First-principles data

DFT-r2SCAN predicts that forsterite (Mg2SiO4) (Pnma) has a longest distance from Mg to its first shell of neighbours of 2.201 Å.

DFT-r2SCAN predicts that Mg3SnSe2Te2 (Pmmm) (+1.5% uniaxial strain along [001]) has a longest distance from Mg to its first shell of neighbours of 2.989 Å and a mean transverse strain of -0.367 %.

DFT-PBE gives MgH2MoO5 (P-1, #2) (+2% uniaxial deformation along [001]) a longest distance from Mg to its first shell of neighbours of 2.245 Å and a mean transverse strain of -0.368 %.

DFT-r2SCAN gives the magnesium zinc oxide MgZnO2 (Pmc21, #26) (+2% uniaxial deformation along [100]) a longest distance from Mg to its first shell of neighbours of 1.981 Å and a mean transverse strain of -0.757 %.

DFT-PBEsol predicts that Mg6O5S (P2/m, #10) (-2.25% uniaxial deformation along [010]) has a longest distance from Mg to its first shell of neighbours of 2.367 Å and a mean transverse strain of 0.566 %.

DFT (LDA) gives MgSiO3 (Pbcn) (-4.5% biaxial strain in the (010) plane) a longest distance from Mg to its first shell of neighbours of 2.240 Å and a strain normal to the (010) plane of 4.779 %.

DFT-PBE predicts that clinopyroxene magnesium metagermanate (C2/c, #15) (external pressure of 3 GPa) has a longest distance from Mg to its first shell of neighbours of 2.188 Å and a change in volume of -2.548 %.

DFT-PBE gives the calcium magnesium fluoride Ca3MgF8 (Cmmm, #65) (ε_biax = -2% in the (010) plane) a longest distance from Mg to its first shell of neighbours of 2.265 Å and a strain normal to the (010) plane of 0.992 %.

DFT-PBE gives the magnesium zinc oxide Mg3Zn2O5 (C2/m, #12) (ε_biax = -1.6% in the (001) plane) a longest distance from Mg to its first shell of neighbours of 2.155 Å and a strain normal to the (001) plane of 1.273 %.

DFT-PBEsol gives SrMgHfZrO6 (Pmm2, #25) a longest distance from Mg to its first shell of neighbours of 2.077 Å.

r²SCAN+D3(BJ) gives the magnesium tin oxide MgSnO2 (Imma, #74) (-1.2% uniaxial deformation along [010]) a longest distance from Mg to its first shell of neighbours of 1.981 Å and a mean transverse strain of 0.486 %.

DFT-PBEsol gives the magnesium cadmium fluoride MgCdF4 (Cmmm, #65) (ε_biax = +1.5% in the (010) plane) a longest distance from Mg to its first shell of neighbours of 2.063 Å and a strain normal to the (010) plane of -0.617 %.

DFT-PBEsol gives the lithium barium magnesium silicide Li4BaMgSi2 (Pmm2, #25) (ε_biax = -2.4% in the (100) plane) a longest distance from Mg to its first shell of neighbours of 3.331 Å and a strain normal to the (100) plane of 1.088 %.

DFT-PBEsol gives Mg3CdF8 (Cmmm) (+3% uniaxial strain along [100]) a longest distance from Mg to its first shell of neighbours of 2.051 Å and a mean transverse strain of -0.568 %.

DFT-PBE gives MgCdSn2Se4 (Cmmm) a longest distance from Mg to its first shell of neighbours of 2.886 Å.

DFT (LDA) predicts that the Ba-Mg-Ga compound BaMg14Ga (Amm2, #38) (ε_biax = +0.5% in the (010) plane) has a longest distance from Mg to its first shell of neighbours of 3.454 Å and a strain normal to the (010) plane of -0.403 %.